First-principles data

lone Cl ad-atom on W(110) | r2SCAN+rVV10 | distance to the closest W atom at the transition state for the easiest surface hop: 2.49 angstrom | adatom height at the transition state of the easiest hop, relative to the clean surface's outermost atom: 2.11 angstrom | Bader charge in the transition state (TS) of the easiest hop: -0.61 e | magnitude of the adatom's Hirshfeld spin moment at the transition state of the lowest-barrier hop: 0.00 μB